First-principles data

compound & symmetry & system & method & remark & result \\
\hline
SbB7N8 & Cm & - & PBE+D3(BJ) & doubtful & density of states within about 0.4 eV of the Fermi level 0.047 states/eV per atom \\
Cs2TeI6 & Fm-3m & +2.4% shear strain between [110] and [001] & DFT (PBEsol) & - & energy relative to the unstrained cell 0.596 meV/atom; shear stress 0.184 GPa \\
CuGa & P4/mmm & - & DFT (PBE) & - & density of states within about 0.2 eV of the Fermi level 0.330 states/eV per atom \\
HfO2 & Pca21 & +1.2% biaxial strain in the (001) plane & DFT (PBEsol) & doubtful & energy relative to the unstrained cell 4.372 meV/atom \\